crystal, space group, case, theory, remark, result
monoclinic zirconium oxide, "P21/c, monoclinic", "Ti–Ge complex (Ti_Zr–Ge_Zr), net charge -2 e", r²SCAN, such values missed their lab check, initial-state O 1s core-level binding energy shift relative to the pristine crystal for an atom 4.4 Å from the defect center -0.57 eV; initial-state O 1s core-level binding energy shift relative to the pristine crystal for an atom 6.1 Å from the defect center -0.42 eV
alpha-quartz germanium oxide, -, "vacancy–Al complex (v_O–Al_Ge), net charge +1 e", r²SCAN, such values missed their lab check, initial-state O 1s core-level binding energy shift relative to the pristine crystal for an atom 4.7 Å from the defect center 0.96 eV; initial-state O 1s core-level binding energy shift relative to the pristine crystal for an atom 4.8 Å from the defect center 1.60 eV; initial-state Ge 2p core-level binding energy shift relative to the pristine crystal for an atom 4.8 Å from the defect center 0.69 eV; initial-state O 1s core-level binding energy shift relative to the pristine crystal for an atom 5.2 Å from the defect center 0.87 eV; initial-state Ge 2p core-level binding energy shift relative to the pristine crystal for an atom 6.2 Å from the defect center 0.99 eV